Simulation summary

trigonal ZrSnS₂Se₂ (space group P3m1), +1.2% biaxial strain in the (0001) plane by DFT (LDA) -> mean electron mass 0.42 m_e
C26H12F6N2S4 (space group P-1) by TASK (remark: doubtful) -> mean electron mass 6.86 m_e
trigonal Cs₂Li₄WO₆ (space group P3̄m1) by DFT (r2SCAN) -> mean electron mass 1.23 m_e
moganite (silica), +3% shear strain between [010] and [001] by DFT-PBEsol -> mean electron mass 0.50 m_e; vs experiment: SiO2 (amorphous): electron mass 0.5 m_e (film, tunnelling effective mass, thermally grown thin oxide, Fowler-Nordheim tunnelling)
rhombohedral ordered Sn₀.₅Si₀.₅O₂ (space group R3m) by OFR2 -> mean electron mass 0.55 m_e
rhombohedral Li₇NbO₆ (space group R3), -1% biaxial strain in the (11-20) plane by DFT-PBEsol (remark: doubtful) -> mean electron mass 2.52 m_e
BaHfSb2O8 (space group C2/m), +0.75% biaxial strain in the (001) plane by DFT-PBEsol -> mean electron mass 0.45 m_e
monoclinic TeAsI (space group P2₁/m), +1.2% biaxial strain in the (100) plane by PBEsol+D3(BJ) -> mean electron mass 0.22 m_e
monoclinic Sc₂O₃ (scandia) (space group C2/m) by DFT (r2SCAN) -> mean electron mass 2.57 m_e
monoclinic K₂Cd₂STeSe (space group Cm), -1.5% biaxial strain in the (001) plane by DFT (r2SCAN) -> mean electron mass 0.23 m_e
Ge2SeTe (space group Pmn21) by r²SCAN+rVV10 -> mean electron mass 0.31 m_e
tetragonal InGa₆P₇ (space group I4̄m2) by DFT (r2SCAN) -> mean electron mass 0.32 m_e
hexagonal MgCdZnSe₃ (space group P6₃mc) by BLYP -> mean electron mass 0.11 m_e
InAl3As2P2 (space group P3m1), -0.5% uniaxial strain along [11-20] by hybrid DFT (HSE06) (remark: doubtful) -> mean electron mass 0.35 m_e
monoclinic SeOI₂ (space group P2₁/m), on the lattice of SOI2 by AK13 -> mean electron mass 1.01 m_e
trigonal Mg₂NiO₃ (space group P3̄m1) by PBEsol+SOC -> mean electron mass 1.39 m_e